Calculated properties

Zn2Ag4Mg3 (C2/m); DFT-r2SCAN; stiffness coefficient c44: 24.1 GPa; stiffness coefficient c55: 23.5 GPa; stiffness coefficient c66: 38.6 GPa; stiffness coefficient c15: -23.8 GPa; stiffness coefficient c25: 22.6 GPa; stiffness coefficient c35: 0.3 GPa
NbVCo2Ge2 (Pm); DFT-r2SCAN; stiffness coefficient c44: 102 GPa; stiffness coefficient c55: 103 GPa; stiffness coefficient c66: 101 GPa; stiffness coefficient c15: 0.3 GPa; stiffness coefficient c25: 0.1 GPa; stiffness coefficient c35: -0.2 GPa
HfNbPd (P4/nmm); DFT-r2SCAN; stiffness coefficient c11: 219 GPa; stiffness coefficient c12: 113 GPa; stiffness coefficient c13: 120 GPa; stiffness coefficient c33: 249 GPa; stiffness coefficient c44: 40.6 GPa; stiffness coefficient c66: 85.7 GPa
AuHf2ScN (P4/mmm); DFT-r2SCAN; stiffness coefficient c11: 361 GPa; stiffness coefficient c12: 92.1 GPa; stiffness coefficient c13: 80.1 GPa; stiffness coefficient c33: 307 GPa; stiffness coefficient c44: 98.3 GPa; stiffness coefficient c66: 92.2 GPa
HfGeS3 (Pnma); r²SCAN+rVV10; stiffness coefficient c44: 14.9 GPa; stiffness coefficient c55: 16.0 GPa; stiffness coefficient c66: 29.4 GPa
Au2V (Immm); DFT-r2SCAN; stiffness coefficient c11: 152 GPa; stiffness coefficient c12: 149 GPa; stiffness coefficient c13: 104 GPa; stiffness coefficient c22: 172 GPa; stiffness coefficient c23: 115 GPa; stiffness coefficient c33: 237 GPa
In4AlS6 (Cc); r²SCAN+rVV10; stiffness coefficient c11: 51.8 GPa; stiffness coefficient c12: 31.1 GPa; stiffness coefficient c13: 24.9 GPa; stiffness coefficient c22: 43.1 GPa; stiffness coefficient c23: 22.9 GPa; stiffness coefficient c33: 63.9 GPa
SnBa2As2 (P2_1/c); r²SCAN+rVV10; stiffness coefficient c46: -7.1 GPa
YPd9Al2 (P4/mmm); DFT-r2SCAN; stiffness coefficient c11: 197 GPa; stiffness coefficient c12: 141 GPa; stiffness coefficient c13: 147 GPa; stiffness coefficient c33: 201 GPa; stiffness coefficient c44: 81.8 GPa; stiffness coefficient c66: 70.5 GPa
Zn4Rh2Mg3 (C2/m); DFT-r2SCAN; stiffness coefficient c46: 1.8 GPa
TiPSe (Immm); DFT-r2SCAN; stiffness coefficient c44: 87.4 GPa; stiffness coefficient c55: 106 GPa; stiffness coefficient c66: 73.4 GPa
Pd4ZrSc2Ge4 (Immm); DFT-r2SCAN; stiffness coefficient c11: 213 GPa; stiffness coefficient c12: 103 GPa; stiffness coefficient c13: 97.8 GPa; stiffness coefficient c22: 241 GPa; stiffness coefficient c23: 90.5 GPa; stiffness coefficient c33: 243 GPa
PtNi2Ti2 (P4/mbm); DFT-r2SCAN; stiffness coefficient c11: 335 GPa; stiffness coefficient c12: 150 GPa; stiffness coefficient c13: 146 GPa; stiffness coefficient c33: 279 GPa; stiffness coefficient c44: 85.4 GPa; stiffness coefficient c66: 103 GPa
AlGa2Sr2 (C2/m); DFT-r2SCAN; stiffness coefficient c44: 39.6 GPa; stiffness coefficient c55: 27.8 GPa; stiffness coefficient c66: 31.5 GPa; stiffness coefficient c15: -8.4 GPa; stiffness coefficient c25: 4.3 GPa; stiffness coefficient c35: -2.7 GPa
C20H16Cl2N4O8Pt (P-1); r²SCAN+rVV10; stiffness coefficient c24: 4.7 GPa; stiffness coefficient c25: 4.3 GPa; stiffness coefficient c26: 8.1 GPa; stiffness coefficient c34: 5.0 GPa; stiffness coefficient c35: -4.4 GPa; stiffness coefficient c36: 2.5 GPa
Pt6VY (P4/mmm); DFT-r2SCAN; stiffness coefficient c11: 303 GPa; stiffness coefficient c12: 177 GPa; stiffness coefficient c13: 167 GPa; stiffness coefficient c33: 305 GPa; stiffness coefficient c44: 106 GPa; stiffness coefficient c66: 114 GPa
NbHf2Si2 (P4/mbm); DFT-r2SCAN; stiffness coefficient c11: 343 GPa; stiffness coefficient c12: 87.4 GPa; stiffness coefficient c13: 103 GPa; stiffness coefficient c33: 252 GPa; stiffness coefficient c44: 135 GPa; stiffness coefficient c66: 113 GPa
Zn3Au2Ca2 (C2/m); DFT-r2SCAN; stiffness coefficient c11: 94.2 GPa; stiffness coefficient c12: 55.7 GPa; stiffness coefficient c13: 32.3 GPa; stiffness coefficient c22: 109 GPa; stiffness coefficient c23: 74.1 GPa; stiffness coefficient c33: 91.9 GPa
Cu2AlS3 (Imm2); DFT-r2SCAN; stiffness coefficient c44: 44.5 GPa; stiffness coefficient c55: 43.0 GPa; stiffness coefficient c66: 16.6 GPa
In2Ti6O (C2/m); DFT-r2SCAN; stiffness coefficient c44: 46.7 GPa; stiffness coefficient c55: 77.3 GPa; stiffness coefficient c66: 51.2 GPa; stiffness coefficient c15: 10.0 GPa; stiffness coefficient c25: -14.4 GPa; stiffness coefficient c35: -4.3 GPa
Bi2LaSrS6 (P2_1/c); r²SCAN+rVV10; stiffness coefficient c46: 0.7 GPa
Ti3NiBi (P21/m); DFT-r2SCAN; stiffness coefficient c11: 143 GPa; stiffness coefficient c12: 82.9 GPa; stiffness coefficient c13: 76.9 GPa; stiffness coefficient c22: 150 GPa; stiffness coefficient c23: 75.3 GPa; stiffness coefficient c33: 175 GPa
Ag7Pd (Fm-3m); DFT-r2SCAN; stiffness coefficient c11: 139 GPa; stiffness coefficient c12: 99.5 GPa; stiffness coefficient c44: 51.2 GPa
ZnTa2P6O21 (P2_1/c); DFT-r2SCAN; stiffness coefficient c44: 38.5 GPa; stiffness coefficient c55: 45.1 GPa; stiffness coefficient c66: 49.2 GPa; stiffness coefficient c15: 23.8 GPa; stiffness coefficient c25: 8.6 GPa; stiffness coefficient c35: 23.7 GPa